Relaxed structures from a DFT study of Cd on Al's site at the Al core of the 30° Shockley partial in AlP (F-43m)

They can include metastable forms and reference structures, such as a clean host or a free molecule. Learned potentials proposed many of the starting structures, and made any amorphous part.

Carriers that the clean core traps (288 Al and 288 P atoms, charge -2), relaxed in r2SCAN:
576
Lattice="20.7067 -18.9869 0.9243 19.6401 18.9869 -0.847 0 0 15.4947" pbc="T T T"
P 12.068 9.078 -0.367
Al 27.751 9.911 -0.299
P 16.599 5.918 -0.204
P 23.328 5.921 -0.172
Al 18.84 6.704 -0.17
Al 25.557 6.717 -0.224
P 18.822 9.076 -0.182
P 25.53 9.087 -0.224
Al 14.32 9.862 -0.249
Al 21.061 9.869 -0.175
P 14.347 12.239 -0.223
Al 23.31 13.041 -0.164
Al 23.393 3.551 -0.119
P 21.072 12.241 -0.137
Al 16.598 13.027 -0.147
P 16.659 15.399 -0.058
P 23.355 15.411 -0.087
Al 14.547 0.389 0.027
Al 18.912 16.204 -0.033
P 12.329 -0.399 0.092
Al 25.949 -2.76 0.211
Al 12.473 -2.759 0.256
P 30.561 -3.475 0.358
Al 10.313 -5.884 0.457
Al 30.542 -5.872 0.455
P 10.255 -3.515 0.463
P 8.1 -6.719 0.583
Al 5.957 -2.768 0.702
Al 32.831 -2.725 0.794
P 6.132 -0.398 0.839
Al 3.92 0.4 0.921
P 39.785 -0.408 1.043
Al 37.575 0.395 1.099
P 32.998 -0.369 1.182
P 4.101 2.775 1.163
Al 6.376 3.542 1.228
P 6.423 5.925 1.321
Al 33.312 3.615 1.418
P 33.353 5.977 1.455
Al 8.686 6.676 1.49
Al 10.943 9.893 1.548
P 10.997 2.698 1.607
P 31.084 2.922 1.571
P 13.209 5.902 1.644
Al 28.886 6.774 1.598
P 28.87 9.132 1.617
Al 13.239 3.518 1.717
P 26.676 5.932 1.705
Al 15.455 6.695 1.72
P 15.449 9.072 1.699
Al 24.411 9.872 1.722
P 29.003 -0.421 1.844
P 17.799 2.759 1.815
P 24.514 2.76 1.822
Al 20.031 3.546 1.829
Al 26.734 3.559 1.757
P 19.97 5.917 1.773
Al 22.204 6.707 1.764
P 22.178 9.077 1.758
Al 17.694 9.862 1.753
P 17.714 12.237 1.79
P 24.409 12.238 1.761
Al 19.958 13.033 1.808
Al 17.93 0.39 1.946
Al 24.649 0.39 1.929
P 20.013 15.405 1.893
Al 22.259 16.215 1.871
P 15.714 -0.401 1.966
P 22.428 -0.407 1.957
P 18.086 -16.216 2.132
Al 20.323 -15.419 2.096
P 20.331 -3.56 2.093
Al 15.828 -2.767 2.107
Al 22.564 -2.774 2.099
Al 11.192 0.344 2.058
P 20.391 -13.044 2.169
Al 22.635 -12.256 2.178
Al 15.939 -12.235 2.225
P 15.945 -9.869 2.245
P 22.657 -9.881 2.201
Al 18.175 -9.084 2.202
Al 24.904 -9.101 2.242
P 18.155 -6.715 2.18
P 24.895 -6.725 2.211
Al 13.666 -5.926 2.249
Al 20.387 -5.929 2.165
P 13.613 -3.563 2.185
P 27.097 -3.561 2.186
Al 29.336 -2.734 2.225
Al 31.059 0.646 2.169
Al 27.14 -5.932 2.279
P 29.41 -9.914 2.375
Al 11.463 -9.073 2.356
P 11.439 -6.71 2.367
P 31.669 -6.7 2.423
Al 6.997 -5.943 2.544
Al 9.224 -2.744 2.512
Al 33.929 -5.94 2.628
P 7.012 -3.59 2.623
P 33.982 -3.567 2.715
Al 36.252 -2.784 2.81
Al 7.226 0.391 2.837
P 2.775 -0.395 2.851
Al 0.558 0.399 2.914
P 36.456 -0.416 3.012
P 9.307 -0.502 3.09
Al 34.238 0.362 3.108
P 7.49 2.757 3.18
P 34.388 2.753 3.319
Al 32.237 6.758 3.405
Al 9.79 3.441 3.477
Al 30.031 3.685 3.542
P 9.81 5.851 3.458
P 29.993 6.035 3.529
P 12.065 9.073 3.507
Al 12.054 6.678 3.557
Al 25.556 6.716 3.646
P 25.527 9.082 3.648
Al 14.315 9.862 3.625
Al 27.753 9.89 3.573
P 14.417 2.742 3.684
P 27.855 2.76 3.685
Al 16.651 3.542 3.735
P 16.597 5.914 3.67
P 23.328 5.919 3.699
Al 18.838 6.701 3.703
P 18.819 9.073 3.691
Al 21.058 9.866 3.699
P 14.34 12.242 3.652
P 21.067 12.237 3.737
Al 16.591 13.028 3.728
Al 23.303 13.035 3.711
Al 27.965 0.373 3.815
P 21.165 2.756 3.773
Al 23.389 3.549 3.751
P 16.647 15.401 3.822
P 23.34 15.406 3.794
Al 18.899 16.206 3.84
P 19.082 -0.403 3.886
P 25.744 -0.407 3.895
Al 14.621 0.375 3.919
Al 21.298 0.387 3.878
P 21.432 -16.211 4.024
Al 23.686 -15.421 4.031
P 16.975 -3.563 4.04
Al 19.197 -2.77 4.016
P 12.432 -0.425 3.997
Al 16.971 -15.426 4.081
P 17.04 -13.048 4.147
P 23.753 -13.044 4.114
Al 19.274 -12.254 4.112
P 19.292 -9.88 4.136
Al 21.531 -9.092 4.134
P 21.516 -6.72 4.11
Al 17.028 -5.929 4.114
Al 23.757 -5.937 4.135
P 23.703 -3.567 4.057
Al 12.515 -2.785 4.145
Al 25.941 -2.768 4.091
Al 26.008 -12.265 4.177
P 26.036 -9.882 4.193
Al 14.824 -9.086 4.189
P 14.804 -6.723 4.17
P 28.299 -6.703 4.24
P 30.571 -3.464 4.227
P 12.596 -9.872 4.266
Al 28.288 -9.095 4.29
Al 30.545 -5.866 4.327
Al 10.347 -5.977 4.354
P 10.326 -3.633 4.398
P 8.107 -6.742 4.459
Al 5.936 -2.769 4.583
Al 32.863 -2.753 4.656
P 6.059 -0.395 4.756
Al 3.866 0.405 4.826
Al 31.119 0.647 4.761
P 39.758 -0.404 4.91
Al 37.539 0.394 4.979
P 4.087 2.778 5.048
P 33.182 -0.43 5.074
Al 6.362 3.547 5.112
P 6.417 5.926 5.204
Al 33.334 3.62 5.279
P 33.359 5.98 5.324
Al 8.682 6.675 5.363
Al 10.94 9.892 5.42
P 10.973 2.653 5.476
P 31.125 2.902 5.456
P 13.198 5.88 5.515
Al 28.88 6.768 5.483
P 28.871 9.12 5.497
Al 13.229 3.489 5.586
Al 26.725 3.557 5.609
P 19.972 5.917 5.645
P 26.67 5.928 5.576
Al 15.446 6.683 5.592
Al 22.205 6.703 5.637
P 15.443 9.063 5.57
P 22.174 9.072 5.632
Al 17.689 9.855 5.625
Al 24.407 9.86 5.596
P 24.398 12.224 5.635
P 17.81 2.76 5.685
P 24.506 2.758 5.691
Al 20.04 3.547 5.702
P 17.709 12.229 5.661
Al 19.951 13.027 5.681
Al 22.237 16.211 5.746
P 15.793 -0.412 5.839
P 22.408 -0.41 5.836
P 29.179 -0.357 5.751
Al 17.985 0.394 5.821
Al 24.621 0.388 5.811
P 19.998 15.399 5.764
Al 11.163 0.292 5.894
P 18.074 -16.216 6.005
Al 20.314 -15.418 5.969
P 20.387 -13.043 6.042
Al 20.386 -5.93 6.039
P 20.328 -3.562 5.967
Al 15.867 -2.779 5.981
Al 22.56 -2.776 5.974
Al 22.632 -12.253 6.051
Al 15.944 -12.234 6.096
P 15.945 -9.868 6.119
P 22.657 -9.877 6.075
Al 18.175 -9.084 6.075
Al 24.905 -9.095 6.121
P 18.154 -6.716 6.054
P 24.901 -6.717 6.087
Al 13.692 -5.957 6.122
P 13.664 -3.596 6.056
P 27.12 -3.539 6.058
Al 29.365 -2.698 6.098
P 29.408 -9.916 6.25
Al 11.482 -9.14 6.229
P 11.486 -6.799 6.238
Al 27.148 -5.917 6.153
P 31.665 -6.701 6.296
Al 6.988 -5.977 6.414
Al 9.217 -2.907 6.387
Al 33.924 -5.94 6.509
P 6.98 -3.623 6.498
P 33.968 -3.566 6.61
Al 36.235 -2.777 6.691
P 2.721 -0.399 6.733
Al 0.522 0.404 6.784
Al 7.09 0.388 6.762
P 36.415 -0.405 6.912
Al 34.199 0.416 7.036
P 9.193 -0.605 7.068
P 7.494 2.737 7.058
P 34.388 2.789 7.205
P 9.809 5.847 7.329
Al 32.24 6.735 7.286
Al 9.803 3.441 7.351
Al 30.006 3.633 7.393
P 29.999 5.993 7.397
Al 12.055 6.677 7.426
P 12.064 9.071 7.378
Al 27.748 9.879 7.448
P 14.429 2.746 7.549
P 16.6 5.916 7.541
Al 25.555 6.705 7.523
P 25.525 9.072 7.523
Al 14.315 9.856 7.497
P 14.341 12.234 7.523
Al 27.983 0.415 7.636
P 21.17 2.756 7.65
P 27.822 2.779 7.55
Al 16.662 3.545 7.602
Al 23.395 3.548 7.628
P 23.326 5.917 7.575
Al 18.84 6.702 7.575
P 18.817 9.073 7.565
Al 21.056 9.863 7.572
P 21.06 12.233 7.61
Al 16.591 13.023 7.6
Al 23.296 13.028 7.584
P 25.764 -0.399 7.745
Al 14.669 0.382 7.747
P 16.646 15.395 7.689
P 23.319 15.396 7.665
Al 18.894 16.203 7.714
P 12.5 -0.45 7.77
P 19.091 -0.403 7.78
Al 21.303 0.388 7.767
P 21.42 -16.208 7.899
Al 23.675 -15.415 7.912
P 16.986 -3.566 7.928
P 23.706 -3.561 7.93
Al 19.205 -2.771 7.897
Al 16.975 -15.416 7.961
P 17.039 -13.04 8.024
P 23.748 -13.04 7.99
Al 19.273 -12.249 7.987
P 19.291 -9.875 8.011
Al 21.53 -9.089 8.008
P 21.516 -6.716 7.984
Al 17.034 -5.933 7.995
Al 23.758 -5.933 8.009
Al 12.554 -2.816 7.994
Al 25.947 -2.761 7.959
Al 26.006 -12.273 8.062
P 26.034 -9.888 8.071
Al 14.825 -9.096 8.07
P 14.811 -6.732 8.057
P 28.295 -6.707 8.114
P 30.56 -3.474 8.106
P 12.601 -9.897 8.159
Al 28.285 -9.098 8.165
Al 10.371 -6.08 8.196
Al 30.541 -5.871 8.202
P 10.399 -3.761 8.201
P 8.106 -6.756 8.33
Al 5.905 -2.776 8.458
Al 32.831 -2.724 8.541
P 5.959 -0.404 8.663
Al 3.792 0.415 8.708
P 39.756 -0.408 8.784
Al 37.554 0.397 8.841
P 33.001 -0.367 8.928
P 4.082 2.779 8.923
Al 6.375 3.513 9.004
P 6.421 5.901 9.083
Al 33.311 3.614 9.171
P 33.352 5.976 9.215
Al 8.683 6.668 9.239
P 11.031 2.698 9.341
P 31.083 2.921 9.32
Al 28.885 6.761 9.348
Al 10.94 9.89 9.294
P 9.267 -0.613 9.371
P 13.216 5.909 9.386
P 15.449 9.073 9.445
P 28.873 9.115 9.367
Al 13.267 3.53 9.455
Al 26.733 3.554 9.507
P 19.972 5.918 9.519
P 26.674 5.925 9.454
Al 15.461 6.698 9.466
Al 22.205 6.706 9.511
P 22.177 9.075 9.504
Al 17.693 9.861 9.5
Al 24.411 9.866 9.468
P 17.707 12.234 9.537
P 24.408 12.232 9.504
P 29.003 -0.42 9.594
P 17.806 2.761 9.559
P 24.513 2.757 9.571
Al 20.037 3.548 9.574
Al 19.949 13.027 9.556
P 19.99 15.398 9.64
Al 22.228 16.207 9.621
P 15.758 -0.405 9.72
P 22.428 -0.406 9.716
Al 11.383 0.354 9.671
Al 17.962 0.393 9.701
Al 24.649 0.388 9.682
Al 20.311 -15.414 9.846
P 20.332 -3.559 9.849
P 18.076 -16.215 9.88
P 20.385 -13.04 9.917
Al 22.628 -12.252 9.928
P 22.653 -9.877 9.949
P 18.155 -6.715 9.937
Al 20.387 -5.929 9.917
P 13.658 -3.587 9.939
P 27.095 -3.56 9.934
Al 15.863 -2.773 9.858
Al 22.565 -2.773 9.85
Al 31.061 0.645 9.919
Al 15.938 -12.236 9.977
P 15.943 -9.869 10.003
Al 18.174 -9.084 9.954
Al 24.901 -9.099 9.995
P 24.893 -6.724 9.961
Al 13.688 -5.951 9.999
Al 27.138 -5.931 10.027
Al 29.335 -2.734 9.973
P 29.408 -9.92 10.122
Al 11.482 -9.136 10.116
P 11.483 -6.793 10.131
Al 9.259 -2.904 10.078
P 31.667 -6.702 10.169
Al 6.998 -5.958 10.283
Al 33.927 -5.942 10.375
P 7.011 -3.599 10.351
P 33.978 -3.568 10.463
Al 7.306 0.311 10.543
Al 36.248 -2.784 10.56
P 2.678 -0.404 10.614
Al 0.491 0.407 10.67
P 36.453 -0.416 10.765
Al 34.235 0.361 10.859
P 7.557 2.683 10.923
P 34.385 2.753 11.072
Al 9.837 3.443 11.229
P 9.821 5.85 11.199
Al 32.238 6.76 11.171
Al 30.032 3.686 11.292
P 29.993 6.035 11.283
Al 12.063 6.685 11.301
P 12.067 9.077 11.252
Al 27.754 9.892 11.317
P 14.426 2.757 11.427
P 27.855 2.761 11.435
P 16.603 5.919 11.416
P 23.327 5.92 11.447
Al 25.556 6.716 11.395
P 18.822 9.075 11.438
P 25.528 9.083 11.395
Al 14.317 9.865 11.372
Al 21.06 9.866 11.446
P 14.339 12.244 11.4
P 21.163 2.757 11.523
Al 16.662 3.547 11.479
Al 23.388 3.549 11.5
Al 18.843 6.703 11.45
P 21.068 12.237 11.482
Al 16.591 13.028 11.478
Al 23.304 13.035 11.454
P 23.341 15.404 11.526
P 25.745 -0.406 11.646
Al 14.609 0.389 11.627
Al 21.293 0.388 11.637
Al 27.966 0.373 11.566
P 16.644 15.401 11.572
Al 18.896 16.205 11.594
P 12.414 -0.42 11.675
P 19.073 -0.4 11.657
P 21.417 -16.207 11.773
Al 16.966 -15.424 11.833
Al 23.674 -15.414 11.786
P 16.974 -3.557 11.809
P 23.703 -3.565 11.808
Al 19.196 -2.768 11.774
Al 25.941 -2.767 11.841
P 17.038 -13.047 11.899
P 23.747 -13.039 11.863
Al 19.271 -12.253 11.863
Al 26.008 -12.275 11.932
P 19.291 -9.879 11.887
P 26.036 -9.889 11.941
Al 14.823 -9.081 11.949
Al 21.529 -9.091 11.884
P 14.802 -6.716 11.941
P 21.516 -6.719 11.861
Al 17.027 -5.925 11.873
Al 23.757 -5.935 11.884
Al 12.518 -2.787 11.858
Al 28.288 -9.099 12.038
P 28.299 -6.706 11.986
P 10.334 -3.633 12.036
P 30.571 -3.465 11.975
P 12.596 -9.869 12.052
Al 10.35 -5.978 12.054
Al 30.544 -5.867 12.074
P 8.11 -6.74 12.198
Al 5.933 -2.758 12.321
Al 32.863 -2.754 12.405
P 6.021 -0.389 12.438
Al 3.838 0.407 12.528
Al 31.122 0.646 12.512
P 39.745 -0.405 12.681
Al 37.53 0.393 12.739
P 33.184 -0.432 12.826
P 4.099 2.775 12.782
Al 6.397 3.499 12.853
P 6.429 5.893 12.941
Al 33.333 3.622 13.033
P 33.36 5.982 13.084
Al 8.687 6.668 13.108
P 11.027 2.711 13.226
P 31.125 2.902 13.206
Al 28.882 6.783 13.233
P 28.869 9.139 13.247
Al 10.941 9.891 13.168
P 9.123 -0.533 13.319
Al 13.257 3.533 13.335
P 13.217 5.914 13.262
P 26.673 5.936 13.325
Al 15.461 6.701 13.34
P 15.452 9.077 13.318
Al 24.411 9.869 13.342
P 17.8 2.761 13.437
P 24.506 2.761 13.44
Al 26.725 3.563 13.358
P 19.971 5.916 13.394
Al 22.205 6.706 13.385
P 22.178 9.075 13.379
Al 17.697 9.864 13.373
P 17.717 12.236 13.409
P 24.406 12.234 13.377
Al 19.96 13.032 13.428
P 29.182 -0.357 13.499
Al 20.033 3.545 13.451
P 20.015 15.404 13.51
Al 22.26 16.213 13.488
P 15.708 -0.395 13.602
P 22.407 -0.408 13.589
Al 11.221 0.347 13.58
Al 17.929 0.392 13.576
Al 24.62 0.391 13.561
Al 20.31 -15.418 13.721
P 20.327 -3.56 13.722
Al 15.832 -2.763 13.734
Al 22.558 -2.774 13.725
P 18.071 -16.217 13.755
P 20.386 -13.043 13.792
Al 22.63 -12.252 13.802
Al 15.944 -12.231 13.849
P 22.658 -9.877 13.823
Al 18.175 -9.082 13.827
P 18.153 -6.713 13.809
P 24.903 -6.716 13.833
Al 20.385 -5.929 13.79
P 13.616 -3.555 13.818
P 27.121 -3.54 13.806
Al 29.366 -2.699 13.846
P 15.945 -9.865 13.875
Al 24.905 -9.094 13.865
Al 13.667 -5.92 13.876
Al 27.15 -5.918 13.9
P 29.41 -9.921 13.994
Al 11.464 -9.072 13.993
P 11.443 -6.709 14.011
P 31.666 -6.701 14.043
Al 9.204 -2.755 13.957
Al 6.993 -5.949 14.152
P 7.003 -3.6 14.219
Al 33.925 -5.94 14.258
P 33.97 -3.566 14.359
Al 36.238 -2.778 14.443
Al 7.27 0.363 14.379
P 2.761 -0.398 14.479
Al 0.552 0.401 14.538
P 36.417 -0.407 14.672
Al 34.201 0.413 14.79
P 7.53 2.723 14.808
P 34.391 2.785 14.954
Al 32.234 6.76 15.034
Al 9.819 3.455 15.098
Al 30.007 3.641 15.141
P 9.817 5.86 15.077
P 29.998 6.003 15.144
Al 12.061 6.686 15.177
P 14.415 2.757 15.306
P 27.824 2.783 15.297
Al 27.985 0.418 15.382
P 21.166 2.757 15.399
Al 16.652 3.544 15.356
P 19.065 -0.401 15.522
P 25.767 -0.398 15.491
Al 21.286 0.388 15.511
P 21.432 -16.21 15.641
Al 23.688 -15.421 15.648
Al 19.188 -2.769 15.644
Al 16.978 -15.418 15.711
P 23.754 -13.044 15.734
Al 19.276 -12.251 15.737
P 21.519 -6.718 15.732
Al 17.021 -5.925 15.742
P 16.963 -3.557 15.674
P 23.71 -3.561 15.676
P 17.043 -13.042 15.772
Al 26.012 -12.274 15.791
P 19.295 -9.877 15.759
P 26.037 -9.889 15.809
Al 14.818 -9.078 15.817
Al 21.533 -9.09 15.756
P 14.794 -6.713 15.804
Al 23.76 -5.933 15.755
P 12.588 -9.862 15.907
Al 28.288 -9.1 15.909
P 28.297 -6.708 15.86
